Simulation summary

| formula | space group | method | result |
|---|---|---|---|
| Au3 K2 | Immm | r2SCAN | density of states at the Fermi energy 0.20 per eV per atom |
| Br1 O1 V1 | Pmmn | r²SCAN+U+rVV10 | hole density-of-states effective mass 8.0 m₀; effective density of states in the valence band at 300 K 5.6e+20 per cm³; valence-band separation Ev1 − Ev2 within the VBM spin channel 0.00 eV |
| LaAgGa5 | P4/mmm | r2SCAN | ρλ product along the least favorable axis 17.8 ×10⁻¹⁶ Ω m² |
| CuFeICl3 | P1 | r²SCAN+U+rVV10 | effective mass mn* for electrons 5° away from [10−1] 3.8 m₀; effective mass mn* for electrons 17° away from [101] 47 m₀ |
| C14H28CuN2O12S2 | P-1 | r²SCAN+rVV10 | magnetization M 0.02 μB per atom |
| Pu1 Rb2 S6 Tm2 | C2/m | r²SCAN+rVV10 | shortest Pu–S distance 2.69 Å; shortest Tm–S distance 2.70 Å; shortest Rb–S distance 3.32 Å |
| Pd1 Rh1 Zr1 | Cmmm | r2SCAN | Zr 4d PDOS per atom integrated over occupied states 2.8; occupied Zr 4d band center relative to the Fermi level -3.15 eV; Rh 4d PDOS per atom integrated over occupied states 8.3; occupied Rh 4d band center relative to the Fermi level -2.77 eV; Pd 4d PDOS per atom integrated over occupied states 9.2; occupied Pd 4d band center relative to the Fermi level -3.66 eV |
| Cs1 O8 Ru1 V2 | C2/m | r2SCAN | mean atomic volume 17.5 Å3/atom |